DFT results

Within r2SCAN+rVV10, Ta2Se3 [C2/m] is found to have a distance between the nearest tantalum and selenium atoms of 2.56 Å.
SrCa3Sn4O12 [Pm] was studied in r2SCAN, where its distance between the nearest tin and oxygen atoms equals 2.05 Å, its distance between the nearest calcium and oxygen atoms equals 2.33 Å and its distance between the nearest strontium and oxygen atoms equals 2.45 Å.
Within r2SCAN, Sc2ON [R-3m] is found to have a distance between the nearest scandium and nitrogen atoms of 2.20 Å and a distance between the nearest scandium and oxygen atoms of 2.27 Å.
Within r2SCAN, MgPd14Bi [P4/mmm] is found to have a shortest Pd–Pd distance of 2.76 Å, a distance between the nearest magnesium and palladium atoms of 2.79 Å and a distance between the nearest palladium and bismuth atoms of 2.81 Å.
Within r2SCAN, VCr2Rh5 [I4/mmm] is found to have a distance between the nearest chromium and rhodium atoms of 2.67 Å, a shortest Rh–Rh distance of 2.67 Å and a distance between the nearest vanadium and rhodium atoms of 2.67 Å.
Rb3In2Bi3 [Cmcm] was studied in r2SCAN+rVV10, where its distance between the nearest indium and bismuth atoms equals 3.02 Å and its distance between the nearest rubidium and bismuth atoms equals 3.49 Å.
AcHS [P6_3/mmc] was studied in r2SCAN, where its distance between the nearest actinium and hydrogen atoms equals 2.44 Å and its distance between the nearest actinium and sulfur atoms equals 3.14 Å.
Within r2SCAN, Mg2InSn3 [P4/mmm] is found to have a distance between the nearest magnesium and tin atoms of 3.16 Å and a shortest In–In distance of 3.26 Å.
Within r2SCAN+rVV10, K3UTe4 [P2/c] is found to have a distance between the nearest uranium and tellurium atoms of 2.94 Å and a distance between the nearest potassium and tellurium atoms of 3.37 Å.
Pb2Cu(PO4)2 [C2/m] was studied in r2SCAN+U, where its distance between the nearest phosphorus and oxygen atoms equals 1.53 Å, its distance between the nearest copper and oxygen atoms equals 1.93 Å and its distance between the nearest lead and oxygen atoms equals 2.47 Å.
La5RuTe2 [Pbam] was studied in r2SCAN+rVV10, where its distance between the nearest lanthanum and ruthenium atoms equals 2.66 Å and its distance between the nearest lanthanum and tellurium atoms equals 3.32 Å.
Within r2SCAN, HfTi2Ni2Pd2As4 [Pm] is found to have a distance between the nearest nickel and arsenic atoms of 2.33 Å, a distance between the nearest palladium and arsenic atoms of 2.48 Å, a distance between the nearest titanium and arsenic atoms of 2.48 Å and a distance between the nearest hafnium and arsenic atoms of 2.66 Å.
Within r2SCAN, SrEuMgWO6 [F-43m] is found to have a distance between the nearest tungsten and oxygen atoms of 1.92 Å, a distance between the nearest magnesium and oxygen atoms of 2.03 Å, a distance between the nearest europium and oxygen atoms of 2.79 Å and a distance between the nearest strontium and oxygen atoms of 2.79 Å.
Within r2SCAN+rVV10, Rh(O2)F4 [P-1] is found to have a shortest O–O distance of 1.19 Å and a distance between the nearest rhodium and fluorine atoms of 1.87 Å.
Within r2SCAN, Ba2Au4Sn3Sb [P-4m2] is found to have a distance between the nearest gold and tin atoms of 2.74 Å, a distance between the nearest gold and antimony atoms of 2.84 Å and a distance between the nearest barium and gold atoms of 3.64 Å.
Within r2SCAN+rVV10, Ca2CeThAs4 [P2/m] is found to have a distance between the nearest cerium and arsenic atoms of 2.93 Å, a distance between the nearest thorium and arsenic atoms of 2.96 Å and a distance between the nearest calcium and arsenic atoms of 3.02 Å.